* (101) surface of α-cristobalite SiO2 with 4.9 Q³ silanols per nm², reaction O-SiH2(NEt2)* + H2O → O-SiH(NEt2)(OH)* + H2 (co-reactant's ligand exchange; following O-H* + SiH2(NEt2)2 → O-SiH2(NEt2)* + HNEt2; the grafted Si is bonded to one O of the surface), calculated in a cell of 1.63 square nanometers: r2SCAN+rVV10 zero-point correction to the activation barrier (from the adsorbed state) -0.11 eV, zero-point correction to the transition-state energy (relative to the separated reactants) 0.00 eV, zero-point correction to the adsorption energy before reaction 0.11 eV, zero-point correction to the reaction energy (from the separated reactants to the separated products) -0.13 eV
* slab of Ge(111) whose top-layer atoms are each capped with one H, etch step (*Ge)GeH3 → *GeH + GeH2(g) (GeH2 leaving), computational cell spanning 1.25 nm² in the surface plane: r2SCAN+rVV10 (remark: the saddle covers only part of the step) zero-point correction to the activation barrier -0.09 eV